Task: estimate the r2SCAN meta-GGA result for KLaTi2O6 (Pmm2).
Answer: electron band mass 0.64 m₀

Q: What does GGA-PBEsol give for Mg5PbS3Se3 (Cm, monoclinic) (at 4 GPa)?
A: The electron band mass is 0.32 m₀.

Q: What does revTPSS give for TiPbO3 (Pm-3m, cubic) (on the lattice of PbZrO3) (remark: doubtful)?
A: The electron band mass is 0.77 m₀.

Q: What does DFT-LDA give for AlAuF4 (Cmmm, orthorhombic)?
A: The electron band mass is 0.74 m₀.